Simulation summary

Compound & Symmetry & System & Method & Remark & Result \\
\hline
CrMn$_{2}$Ni & Fm-3m & (110)-oriented surface, 8.0 Å film & DFT (PBEsol) & doubtful & surface energy 2.42 J/m2 \\
Pt$_{4}$Bi$_{3}$SbAs$_{4}$ & R3 & - & sX-LDA & - & theoretical band gap 0.00 eV \\
Nb3WSe8 & - & sheet & r2SCAN meta-GGA & - & work function 5.59 eV \\
BaFe$_{2}$P$_{2}$O$_{8}$ & R-3 & - & DFT (PBEsol) & - & formation energy -2.17 eV/atom \\